{"formula": "MnMg₂IBr₅", "sg": "Cm", "case": "AFM, alternating (110) planes", "xc": "r2SCAN+rVV10", "largest on-site spin moment [μ_B]": 4.593, "total energy relative to the ferromagnetically initialized calculation [meV per Mn atom]": -0.08}
{"formula": "FeSe", "sg": "P6₃/mmc", "xc": "HSEsol", "largest on-site spin moment [μ_B]": 3.285}